* MoSI [C2/m]: r2SCAN+rVV10 density 4.48 g/cm³, energy above competing phases 229 meV/atom, cohesive energy 4.02 eV/atom
* Na2EuAu2 [P-3m1]: DFT (PBE) formation energy -0.44 eV per atom
* Ra2LaPaO6 [Fm-3m]: DFT (r2SCAN) formation energy -3.48 eV per atom
* Na3V3O8 [P-3m1]: r2SCAN+U largest atomic moment 1.44 μB, magnetisation 0.00 T, lead of parallel spins over the best other order -8 meV per magnetic atom
* BaZr(BO3)2 [P-31c]: DFT (r2SCAN) net magnetic moment 0.00 μB per atom
* Ca3Mn4Si4 [I4/mmm]: DFT (r2SCAN) gain of a non-collinear order with the crystal held 0.0 meV per magnetic atom, gain of a non-coplanar order over the lowest flat or collinear one 0.0 meV per magnetic atom, net moment per magnetic atom with spins free to turn 0.00 μB, magnetisation with spins free to turn 0.00 T, lead of the lowest order, collinear or not, over parallel spins 235 meV per magnetic atom
* K3Lu(O2)3 [Cm]: hybrid DFT (HSE06) net magnetic moment 0.00 μB per atom
* UPuSe5 [P42mc]: DFT (r2SCAN) density 8.95 g/cm³, cohesive energy 4.45 eV/atom
* Cr4MnGaSi2 [I4/mcm]: DFT (r2SCAN) volume 13.2 Å³ per atom
* RbMo2Br7 [C2]: r2SCAN+rVV10 volume 29.6 Å³ per atom
* LiBeAs [P4/nmm]: DFT (r2SCAN) density 3.49 g/cm³, energy above competing phases -121 meV/atom, cohesive energy 3.33 eV/atom [lab value: density = 3.41 g/cm³ (ZrSiS type, single crystal)]
* PrIrCuGe2 [P4/nmm]: DFT (PBE) shear modulus 42 GPa, Young's modulus 112 GPa
* CsCuCd2Se3 [Ama2]: hybrid DFT (HSE06) calculated band gap 0.73 eV
* CuFe3O6 [R3], compare: mixture: RPBE against the same mixture energy in RPBE above the mixture of its competing phases 21 meV per atom
* LiMnSi [P4/nmm]: DFT (r2SCAN) density 3.21 g/cm³, energy above competing phases 148 meV/atom, cohesive energy 3.34 eV/atom, states at Fermi level 0.27 per eV per atom
* MgS [P42/mnm]: DFT (r2SCAN) net magnetic moment 0.00 μB per atom